Computed values

We ran MS0 on a tin substitutional on aluminum in orthorhombic RuNiGaAl in Pmmm (1 in 8) (remark: doubtful: it includes the strain energy of another functional's geometry) and found that its substitutional energy is 2.11 eV.
When a chromium substitutional on niobium in tetragonal Nb2In in I4/mmm (1 in 18) is calculated with TM (remark: doubtful: it includes the strain energy of another functional's geometry), the substitutional energy is 0.71 eV.
When a bromine substitutional on selenium (site 2 of 2) in monoclinic Mo4SSe2Te5 in Cm (1 in 4) is calculated with rVV10, the substitutional energy is 0.66 eV.
We ran hybrid DFT (HSE06) on an antimony substitutional on phosphorus (site 1 of 6) in rhombohedral In4Ga3P6As in R3m (1 in 18) (remark: doubtful: it includes the strain energy of another functional's geometry) and found that its substitutional energy is 0.30 eV.
We ran BEEF-vdW on Pt substituting for Ir in Ti2Ir2Au in P4/mbm (1 in 12) (remark: doubtful: it includes the strain energy of another functional's geometry) and found that its substitutional energy is -0.26 eV.
When a tin substitutional on gallium (11-fold site) in hexagonal Mg7Ga4 in P-6m2 (1 in 12) is calculated with DFT (LDA) (remark: doubtful: the cell isn't fully relaxed), the substitutional energy is 0.07 eV.
When a lanthanum substitutional on hafnium in cubic Hf4Co7Ge6 in Im-3m (1 in 8) is calculated with DFT (PBEsol), the substitutional energy is 1.44 eV.
When Ni substituting for Co in ThCoSb in F-43m (1 in 8) is calculated with DFT (r2SCAN), the substitutional energy is -0.21 eV.
When a bromine substitutional on tellurium (4-fold site) in orthorhombic Sc3Te4 in Pbam (1 in 16) is calculated with r2SCAN+SOC (remark: doubtful: it includes the strain energy of another functional's geometry), the substitutional energy is -0.27 eV.
We ran BEEF-vdW on a zinc substitutional on copper in hexagonal YbCuSb in P6_3/mmc (1 in 8) (remark: doubtful: it includes the strain energy of another functional's geometry) and found that its substitutional energy is 0.64 eV.
When a rubidium substitutional on barium in hexagonal LiBaAs in P-6m2 (1 in 8) is calculated with hybrid DFT (HSE06) (remark: doubtful: it includes the strain energy of another functional's geometry), the substitutional energy is 2.64 eV.
When a molybdenum substitutional on tantalum (15-fold site) in orthorhombic Ta3GaC in Cmcm (1 in 18) is calculated with r2SCAN+SOC (remark: doubtful: it includes the strain energy of another functional's geometry), the substitutional energy is 0.79 eV.
We ran PET-OMat-S (machine-learned potential) on a copper substitutional on cadmium in ilmenite CdSnO3 (1 in 8) and found that its substitutional energy is 2.17 eV.
When a tin substitutional on indium (3-fold site) in orthorhombic IrIn3 in Cmcm (1 in 18) is calculated with r2SCAN+SOC (remark: doubtful: it includes the strain energy of another functional's geometry), the substitutional energy is 0.29 eV.
We ran hybrid DFT (HSE06) on a molybdenum substitutional on vanadium in tetragonal Sc2VRh5B2 in P4/mbm (1 in 4) (remark: doubtful) and found that its substitutional energy is 1.82 eV.
When a silicon substitutional on gallium in hexagonal BaZnGa in P-6m2 (1 in 8) is calculated with DFT (r2SCAN), the substitutional energy is -0.27 eV.
When a bromine substitutional on oxygen in scheelite HfGeO4 (1 in 16) is calculated with BEEF-vdW, the substitutional energy is 6.54 eV.
We ran DFT (r2SCAN) on a ruthenium substitutional on aluminum (next to 6 Al and 6 Co) in hexagonal Co2Al5 in P6_3/mmc (1 in 20) and found that its substitutional energy is 1.06 eV.
We ran DFT (r2SCAN) on a chlorine substitutional on selenium in orthorhombic CdZnSSe in Pmn2_1 (1 in 8) and found that its substitutional energy is 1.10 eV.
We ran vdW-DF2 on C substituting for B in Pd2B in Pnnm (1 in 8) and found that its substitutional energy is 1.72 eV.
We ran DFT (PBEsol) on a silver substitutional on tantalum in cubic double perovskite Sr2AlTaO6 (1 in 4) and found that its substitutional energy is 12.71 eV.
We ran DFT (PBEsol) on an osmium substitutional on iron in cubic Ba2RuFeO6 in Fm-3m (1 in 4) (remark: not the ground state; doubtful) and found that its substitutional energy is 0.37 eV.
We ran SevenNet-0 (machine-learned potential) on a silver substitutional on indium in ε-In2S3 (1 in 16) and found that its substitutional energy is 1.76 eV.
We ran PET-OMat-S (machine-learned potential) on a lanthanum substitutional on calcium in monoclinic BaSrCa2Pt in P2/m (1 in 12) and found that its substitutional energy is -0.02 eV.
We ran BEEF-vdW on a titanium substitutional on tungsten in tetragonal Co2WSi2 in I4/mmm (1 in 5) (remark: doubtful: it includes the strain energy of another functional's geometry) and found that its substitutional energy is -2.45 eV.
We ran DFT (PBEsol) on a bismuth substitutional on tin (site 6 of 7) in orthorhombic Sn7Ge2Si5 in Imm2 (1 in 14) (remark: doubtful: it relaxed to a cell whose proportions differ from the given one's by over 8%) and found that its substitutional energy is 0.77 eV.
We ran hybrid DFT (HSE06) on Ni substituting for Rh in C15 LaRh2 in Fd-3m (1 in 16) and found that its substitutional energy is 0.64 eV.
When a potassium substitutional on titanium in tetragonal Ti2Rh in I4/mmm (1 in 18) is calculated with DFT (PBEsol), the substitutional energy is 5.64 eV.
When Au substituting for Co in BaLa2Co in R3m (1 in 7) is calculated with hybrid DFT (HSE06), the substitutional energy is -1.81 eV.
We ran BEEF-vdW on a zinc substitutional on copper in L12 AuCu3 (1 in 24) (remark: doubtful) and found that its substitutional energy is -0.27 eV.
We ran PET-OMat-S (machine-learned potential) on a gallium substitutional on tin (site 1 of 2) in monoclinic Ca2Sn3O8 in C2/m (1 in 6) and found that its substitutional energy is 1.43 eV.
We ran r2SCAN+SOC on a bismuth substitutional on antimony (next to 4 Ga) in trigonal Ga2AlSb3 in P31m (1 in 18) (remark: doubtful: it includes the strain energy of another functional's geometry) and found that its substitutional energy is 0.56 eV.